Simulation summary

According to rev-vdW-DF2, the CH3C adlayer on the Si-terminated Mo5Si3(110) surface (periodic surface cell of 1.01 square nanometres) has a surface work function at 1.0 adsorbates/nm² of 4.73 eV, a mean atoms-in-molecules (Bader) net charge per adsorbate at 1.0 per square nanometre of -1.05 e, a surface work function at 3.0 adsorbates/nm² of 4.39 eV, a mean atoms-in-molecules (Bader) net charge per adsorbate at 3.0 per square nanometre of -1.04 e, a surface work function at 4.0 adsorbates/nm² of 4.16 eV and a mean atoms-in-molecules (Bader) net charge per adsorbate at 4.0 per square nanometre of -1.30 e.
At the r2SCAN+rVV10 level, a pseudomorphic Zn overlayer on Rh(111) (2 ML thick) (remark: the slab's magnetism may be an artefact) shows a work function (WF) of 4.53 eV, a d_min between first-ML atoms and substrate Rh of 2.61 angstrom, a mean Bader charge per first-layer atom of 0.16 e and an absolute Hirshfeld spin moment per atom of the top layer of 0.00 Bohr magnetons.
At the RPBE//r2SCAN+rVV10 level, initially bare RuO2(110), after replacing 7.7 O per nm² by 2 Cl each (1.18 nm² cell) (remark: a rebuilt layer, which a real surface needn't reach; its electronic state is in doubt) shows a φ of 6.63 eV and a Δφ vs. the unmodified surface of 1.27 eV.
According to r2SCAN+rVV10, a pseudomorphic Ru overlayer on Ta(100) (3 ML thick) has a work function (WF) of 4.19 eV, a d_min between first-ML atoms and substrate Ta of 2.71 angstrom, a mean Bader charge per first-layer atom of -0.66 e, an absolute Hirshfeld spin moment per atom of the top layer of 1.02 Bohr magnetons and a d-band center (εd) of the topmost layer relative to EF of -1.36 eV.